Computed values

gas-phase dissociative ionization e⁻ + GaH2(NMe2) → GaH2 + NMe2⁺ (rearranged) + 2 e⁻ by B2GP-PLYP-D3(BJ)//ωB97X-D3(BJ) (remark: not checked against measurements) → thermochemical onset at 0 K 9.25 eV
amorphous oxide with a metal composition of In:Ga:Zn = 1:3:6, Zn atom (bonded to 4 O; 3.48 Å from the defect) at interstitial H (charge +1; as a hydroxyl; nearest metals Zn at 2.3 Å, Zn at 2.4 Å, Zn at 2.5 Å, Ga at 2.8 Å and Zn at 2.8 Å) by r²SCAN (remark: such values missed their lab check; a learned potential made the glass) → electric quadrupole interaction constant C_Q(⁶⁷Zn) 16.5 MHz, electric field gradient asymmetry parameter 0.15